Calculated properties

With r²SCAN+rVV10 on rev-vdW-DF2 geometries, we obtain for an ordered monolayer of the carboxylic acid C7HF5O2 (R-COOH → RCOO* + H*, R = pentafluorophenyl, H* on a surface anion) on bare monoclinic HfO2(-111) (remark: this kind of calculation missed its lab check) an optimal packing density in terms of energy per molecule, comparing 2.29 and 3.44 of 2.29 molecules/nm².